r2SCAN+rVV10 run on (101) surface of α-cristobalite SiO2 with 4.9 Q³ silanols/nm², band of the bend of CH bonded to two C and Ru (mixed with the C-C stretch of CH bonded to two C and Ru; the 4th highest in wavenumber of 5 such; 2 modes per cell) at the reacting site before the step O-Ru(C5H5)* + H2O + H2O → O-Ru(OH)* + CpH + H2O (earlier: RuCp2 binds at O-H and loses Cp as CpH), 1.6 nm² surface cell finished: participation of the named motion in the band = 52 %